gaseous SbO2Cl⁺, doublet, cation of: chlorodioxoantimony; ωB97X-D3(BJ); highest Hirshfeld spin population on one O atom 0.96; Hirshfeld spin population on the Cl atom 0.01
gaseous RuO3F2⁻, doublet, anion of: difluorotrioxoruthenium; ωB97X-D3(BJ); highest Hirshfeld spin population on one O atom 0.48; Hirshfeld spin population on each F atom 0.01
gaseous TeO2Cl2⁻, doublet, anion of: dichlorodioxotellurium; ωB97X-D3(BJ); highest Hirshfeld spin population on one O atom 0.88; Hirshfeld spin population on each Cl atom 0.07
gaseous AsO2Cl⁺, doublet, cation of: chlorodioxoarsenic; ωB97X-D3(BJ); highest Hirshfeld spin population on one O atom 0.92; Hirshfeld spin population on the Cl atom 0.03
gaseous RuO3F, name: fluorotrioxoruthenium; ωB97X-D3(BJ); highest Hirshfeld spin population on one O atom 0.53; Hirshfeld spin population on the F atom 0.02
gaseous TaO2H⁺, doublet, rearranged, cation of: hydridodioxotantalum; ωB97X-D3(BJ); highest Hirshfeld spin population on one O atom 0.00; Hirshfeld spin population on the H atom 0.00
gaseous MoO2Cl2⁺, doublet, cation of: dichlorodioxomolybdenum; ωB97X-D3(BJ); highest Hirshfeld spin population on one O atom 0.89; Hirshfeld spin population on each Cl atom -0.01